DFT results

DFT (LDA) predicts that polar orthorhombic (Pca21) Hf0.5Zr0.5O2 with Y on 12.5% of the cation sites and W on 6.25% of the cation sites (stress-free, one quasi-random Hf13Zr13Y4W2O64 cell, uniform polarization reversal through the tetragonal structure) (remark: the same calculation in r2SCAN+rVV10 missed its lab check; real films switch at far lower fields) has an ideal coercive field from the steepest point of the switching energy profile, forward of 10.6 MV/cm and an intrinsic coercive field from the maximum slope of the switching path, backward of 8.5 MV/cm.
r²SCAN ΔSCF gives interstitial H next to interstitial H in α-quartz GeO2 in P3121 (charge 0, atom: Ge with 4 O at 1.74 to 1.75 Å, 3.4 Å from the defect) (remark: such values missed their lab check) a Ge 2p core-level shift relative to the perfect crystal of -0.04 eV, an initial-state contribution to the Ge 2p core-level shift relative to the perfect crystal of -0.04 eV and a final-state relaxation contribution to the Ge 2p BE shift from the perfect-lattice value of 0.00 eV.
DFT (r2SCAN) predicts that an O atom (bonded to 3 In and 1 Zn at 2.11 to 2.30 Å) in amorphous indium gallium zinc oxide with an atomic ratio of In:Ga:Zn = 5:1:3 (defect-free, quenched sample 5) (remark: such values missed their lab check; a learned potential made the glass) has a ¹⁷O NMR quadrupolar coupling parameter C_Q of 3.32 MHz and a η (EFG) of 0.56.
rev-vdW-DF2 predicts that CH3Br* dissociation into CH3* + Br* on ScSi(010) (Sc/Si termination, c < a < b setting) (remark: this method missed its lab check) has a barrier height from the adsorbed reactant to the transition state of 0.09 eV and a saddle-point energy with respect to the gaseous reactant of -0.65 eV.
TASK on r²SCAN geometries gives Be-doped 3C-SiC (F-43m) with 6.25% of the Si sites substituted (3.0×10²¹ cm⁻³) (periodic array of neutral dopants, at the undoped r2SCAN lattice, site symmetry -43m, no spin-orbit coupling) (remark: not checked against measurements; another form is close in energy, and other methods may prefer it) a Be share of the CB edge of 1.1 % and a conduction-band-edge spin splitting ΔE_c (minority − majority) of 0.002 eV.
ωB97X-D3(BJ) gives the gas-phase ligand exchange ScH2Cl + AlH3 → ScH3 + AlH2Cl a newly formed Sc–H bond distance in product 1 of 1.82 Å, a Mayer bond order of the new Sc-H bond in the first product of 0.96, a Hirshfeld charge of Sc in the first product of 0.73 e, an Al-Cl distance (new bond, second product) of 2.10 Å, a Mayer bond order (MBO) of the newly formed Al–Cl bond in the second product of 1.18 and an Al Hirshfeld charge (product 2) of 0.52 e.
optB88-vdW//rev-vdW-DF2 gives Pt(CH3)2(CO)(ads) → Pt(CH3)2(ads) + CO(ads) on Pt(111) (remark: this method puts whole depositions too far uphill) a reaction energy for separately adsorbed reactants and products of -0.21 eV.
DFT (r2SCAN) gives polar orthorhombic HfO2 (space group Pca2_1) with 3.12% of the cations replaced by Si and 3.12% by Ce (stress-free, one quasi-random Hf30SiCeO64 cell) a mean static dielectric constant at fixed strain of 23.6, a static k value along the long a-axis at fixed strain of 20.2, an ε_22^S (static) of 26.6 and a polar-axis (c) static dielectric constant, strain-clamped of 24.2.
r²SCAN with HSE06 band edges gives interstitial Ta in InAl3P4 in P-43m (an ordered alloy) (remark: a lower state may be missing; spin-orbit coupling matters here, and is left out; less sure for a partly filled d or f shell; a charge may not be stable; an unsure finite-size correction; the host's gap may be too narrow) a (2+/4+) transition level above the valence band of 0.23 eV and a (2+/4+) transition level below the conduction band of 2.18 eV.
ωB97X-D3(BJ) gives the first-order saddle point on the gas-phase protolysis pathway from MoO(NH2)2Cl2 + NH3 to MoO(NH2)3Cl + HCl (singlet path, step 2 of 2) a magnitude of the imaginary vibrational frequency of 342 cm⁻¹ and an overall charge on the first reactant's atoms by Hirshfeld (stockholder) partitioning of -0.05 e.
rev-vdW-DF2 predicts that the reaction Mo(HN(CH3)2)(N(CH3)2)3(NH2)* → Mo(N(CH3)2)3(NH2)* + HN(CH3)2* on Mo/N-terminated β-Mo2N(001) (remark: the barrier may be too low, as DFT didn't follow the whole path) has a Mo-N bond length in the transition state (breaking bond) of 3.18 Å, a modulus of the imaginary harmonic frequency of the transition structure on a rigid slab of 460 cm⁻¹, a total net Bader charge of the adsorbed species in the TS geometry of -1.00 e and a ΔZPE‡ (forward) of -0.08 eV.
TASK predicts that a regular O atom (as a self-trapping site) near the interface of amorphous HfO2 on amorphous SiO2 (1.1 Å into the amorphous HfO2 from interface 1, at a site bonded to 2 Hf) (remark: one site in one model; one charge is only metastable; the glass itself may hold the carrier; the same calculation in HSE06 missed its lab check) has a defect level (+2/+1) above E_V of a-HfO2 of -0.44 eV, a defect level (+2/0) above E_V of a-HfO2 of -0.52 eV and a defect level (+1/0) above E_V of a-HfO2 of -0.61 eV.
DFT (r2SCAN) predicts that Ta substituting for Al at the Σ5 (310)[001] symmetric tilt grain boundary in θ-CuAl2 (1.1 solute atoms per nm²) (remark: not checked against measurements; may include another fault beside the boundary) has a segregation energy at the most favorable site relative to the corresponding bulk CuAl2 site, negative if segregating of -0.40 eV.
HSE06 on r²SCAN geometries predicts that an O atom (bonded to 4 In; 3.16 Å from the defect) at interstitial H (charge -1; as H on metal; nearest metals In at 1.8 Å, In at 2.0 Å, In at 2.1 Å, Ga at 3.2 Å and In at 3.5 Å) in amorphous In-Ga oxide (In:Ga = 2:1) (remark: such values missed their lab check; a learned potential made the glass; usually not the lowest form at this charge) has a ¹⁷O NMR quadrupolar coupling parameter C_Q of 2.77 MHz.
HSE06 on r²SCAN geometries gives an O atom (bonded to 1 Ga and 3 Zn; 2.83 Å from the defect) at interstitial H (charge +1; as a hydroxyl; nearest metals Zn at 2.2 Å, Zn at 2.4 Å, Ga at 2.4 Å, In at 2.7 Å and Zn at 2.8 Å) in amorphous indium gallium zinc oxide with an atomic ratio of In:Ga:Zn = 1:3:6 (remark: such values missed their lab check; a learned potential made the glass) a ¹⁷O NMR quadrupolar coupling parameter C_Q of -2.74 MHz.
DD-r²SCAN predicts that Rh on Si's site in 3C-SiC in F-43m (net spin 0 μB at charge +1 and 1 μB at charge 0) has a generalized coordinate change ΔQ, charge states +1/0 of 0.73 amu^½ Å and a peak atomic displacement for the +1/0 charge-state pair of 0.06 Å.
HSE06 on r²SCAN+rVV10 geometries gives non-polar orthorhombic (Pbcn) ZrO2 with S on 6.25% of the anion sites (stress-free, Zr32O60S4 cell) (remark: not checked against measurements) a relative energy with respect to the ferroelectric Pca2_1 phase of -7.9 meV per formula unit.
optB88-vdW//rev-vdW-DF2 predicts that the reaction SiH2Cl2* → SiHCl2* + H* on Si-terminated Mo3Si(110) precovered with 3.7 PF3 per nm² (1.35 nm² cell) (remark: not checked against measurements; the layer rearranges into a higher form than its reference, and a lower one may exist; an adsorbed state may be short-lived) has a reaction energy for separately adsorbed reactants and products of -0.23 eV.
HSE06 on r²SCAN geometries gives Cu_Ga substitutional defect in the Ga core of a pure-edge Lomer dislocation in AsGa in F-43m, no. 216 (Burgers vector 1/2⟨110⟩, line along ⟨110⟩, glide plane (001), core structure: 5/7 ring, one defect per 16.0 Å of line) (remark: not checked against measurements; includes the potential of a charged line, which depends on the cell; the crystal between the cell's cores is strongly sheared) a charge transition level ε(+2/-1) at the dislocation core, relative to the bulk VBM of 0.40 eV.
harmonic transition-state theory on optB88-vdW//rev-vdW-DF2 gives the reaction (MeCp)* → cyclo[C(CH2)CHCHCHCH]* + H* on Al-terminated D023-ZrAl3(110) (remark: the same calculation in rev-vdW-DF2 missed its lab check on barriers) a log₁₀ of the forward rate constant k_f (s⁻¹) at 200 °C of 0.2, a log₁₀ of the forward rate constant k_f (s⁻¹) at 300 °C of 2.3, a log₁₀ of the forward rate constant k_f (s⁻¹) at 400 °C of 3.7 and a log10 of the reverse rate coefficient in s⁻¹ per surface site at 300 °C, for unit coverages of the reacting species of 4.4.
r²SCAN+rVV10 predicts that polar orthorhombic HfO2 (space group Pca2_1) with 3.12% of the cations replaced by Sr and 3.12% by Mo (stress-free, one quasi-random Hf30SrMoO64 cell) has a mean static dielectric constant at fixed strain of 22.6, a static k value along the long a-axis at fixed strain of 20.1, an ε_22^S (static) of 24.3 and a polar-axis (c) static dielectric constant, strain-clamped of 23.5.
RPBE gives Ta self-diffusion along the Σ5 (210)[001] symmetric tilt grain boundary in bcc Ta (remark: the same calculation in r2SCAN missed its lab check) a vacancy formation energy of Ta of 0.83 eV and a tantalum self-interstitial formation energy of 0.95 eV.
r²SCAN+rVV10 predicts that a shorted capacitor of polar (Pca21) Hf0.5Zr0.5O2 (001) between O-ended IrO2(100) electrodes (8 cation planes thick, ordered alloy, rutile IrO2 strained to fit the film, abrupt single-domain model, polarization counted from cubic fluorite, with 1/2 O added for each outermost cation at its top interface, polarized toward the top interface, planes counted from the interface that the polarization points away from) (remark: not checked against measurements; an electrode reconstructed) has a layer-averaged cation Bader charge (cation layer 7) of 2.66 e and a layer-averaged cation Bader charge (cation layer 8) of 2.65 e.
DD-PBE0 on HSE06 geometries gives Y(Hf)–Nb(Hf) in monoclinic HfO2 (charge +1, spin 1/2, about C1 symmetry, nucleus: Y with 7 O at 2.16 to 2.37 Å, part of the defect, 2.37 Å from the atom with the most spin) a N↑ − N↓ in the atom's Voronoi cell of -0.004 electrons.
r²SCAN+rVV10//rev-vdW-DF2 predicts that the reaction 9 Cu(dmap)2(g) + 18 [Al(CH3)2Cl]2(g) → Cu9Al4(s) + 18 Al(dmap)Cl2(g) + 14 Al(CH3)3(g) + 30 CH3(g) (dmap: 1-dimethylamino-2-propoxide) (remark: this method missed its lab check, putting depositions too far uphill) has an electronic energy of reaction of 27.09 eV, a Gibbs free energy change at 200 °C for gaseous reactants and products each at 1 bar of -1.02 eV, a Gibbs free energy change at 300 °C for gaseous reactants and products each at 1 bar of -6.19 eV and a Gibbs free energy change at 400 °C for gaseous reactants and products each at 1 bar of -11.28 eV.
optB88-vdW on rev-vdW-DF2 geometries gives an ordered monolayer of the amine C12H27N (R-NH2 → RNH2*, R = dodecyl) on adsorbate-free α-Al2O3(1-102) (4.11 molecules per nm², 1 per cell) (remark: this kind of calculation missed its lab check; such changes were mostly too negative) a work function shift ΔΦ on coating (vacuum-level step, excluding band bending) of -2.19 eV.
DFT (r2SCAN) gives an O atom (bonded to 3 Ga at 1.83 to 1.93 Å) in amorphous In-Ga mixed oxide with a molar In-to-Ga ratio of 1:2 (defect-free, quenched sample 5) (remark: such values missed their lab check; a learned potential made the glass) a ¹⁷O NMR quadrupolar coupling parameter C_Q of 6.34 MHz and a η (EFG) of 0.11.
RPBE on r²SCAN geometries gives W(Hf) in B2Hf in P6/mmm, no. 191 (rich limits set by the pure elements or spontaneous vacancies, ignoring other compounds) (remark: not checked against measurements; may not be converged with the cell's size) a defect formation energy of dissolved W, Hf-rich chemical potentials, bulk W reference of 2.69 eV and a defect formation energy of dissolved W, B-rich chemical potentials, bulk W reference of -0.25 eV.
DFT-PBEsol gives a Ruddlesden-Popper Sr5Ti4O13 supercell (2 f.u.) in which Hf replaces 1 of the Ti atoms (stress-free, space group P1) (remark: not checked against measurements) a softest optical mode frequency at Γ (44 atoms per cell, LO-TO splitting not included) of 31 cm⁻¹ and a Gamma-point frequency of the top optical branch (44-atom cell, nonanalytic term omitted) of 829 cm⁻¹.
hybrid DFT (HSE06) gives a Si dangling bond (backed by three C) with added OH near the interface of Al2O3 on 4H-SiC(0001) (0.9 Å into the 4H-SiC from interface 1, the Si face, (0001), of 4H-SiC against Al2O3) (remark: one site in one model; the site was built around H, so may be tight; a lower structure may be missing; its depth differs with its charge; not checked against measurements) a passivation reaction energy (negative if exothermic) exchanging atoms with O2 molecules and H2 molecules (Fermi level at mid-gap of 4H-SiC) of -5.27 eV and a reaction energy for defect + H2O → passivated defect + 1/2 H2 (negative if exothermic), Fermi level at midgap of 4H-SiC of -2.65 eV.
r²SCAN+rVV10 predicts that the band of the La-O stretch of O bonded to Hf and three La (the higher in wavenumber of 2 such; one mode per cell) at the reacting site after the step O-H* + O-HfCl3* → (O)2HfCl2* + HCl (earlier: HfCl4 binds at O-H and loses Cl as HCl) on hydroxylated (0001) face of La2O3 in the hexagonal phase with an areal density of 10.0 OH per nm² (1.2 nm² cell) (remark: such values missed their lab check in r2SCAN+rVV10; one of several forms of this termination; the product may have lower forms; less sure, as it couples to atoms that were held) has a harmonic normal-mode frequency of 420 cm⁻¹ and a harmonic frequency of the deuterated isotopologue (D replacing H) of 413 cm⁻¹.
rev-vdW-DF2 predicts that the reaction Ti(CH3CH(CH3)O)* → Ti(CH3CH(CH2)O)* + H* on Si/Ti-terminated C54-TiSi2(131) (axes a < b < c) (remark: this method puts whole depositions too far uphill) has a reaction energy for separately adsorbed reactants and products of 0.36 eV.